DFT results

According to r2SCAN, cadmium germanium phosphide chalcopyrite (I-42d-ordered) has a calculated VBM–CBM gap of 1.30 eV. Experiment gives CdGeP2 (chalcopyrite, I-42d) a band gap of 1.72 eV.
At the HSE06 level, Ba2TlNbO6 in R-3, no. 148 shows a calculated VBM–CBM gap of 3.70 eV.
According to LDA, PtNiF2 in R-3m (+3.6% biaxial strain in the (0001) plane) has a calculated VBM–CBM gap of 0.00 eV.
At the HSE06 level, Hf4InAl in Cmmm, no. 65 (constrained to the Hf4InSn lattice) shows a calculated VBM–CBM gap of 0.00 eV.
According to HSE06, C13H11Br2N2Sb in Cm (+2% biaxial strain in the (001) plane) has a calculated VBM–CBM gap of 3.00 eV.
According to HSE06, Mn3FeCo2Ni6 in Pmm2, no. 25 (constrained to the Mn3FePt2Ni6 lattice) has a calculated VBM–CBM gap of 0.00 eV.
At the evGW0@PBEsol level, Ba2HfGeO6 in P4/mmm, no. 123 shows a calculated VBM–CBM gap of 5.08 eV.
At the PBEsol+D3 level, Cs4Rb4ZnHgBi4 in C2/m, no. 12 (1.5 GPa) shows a calculated VBM–CBM gap of 0.49 eV.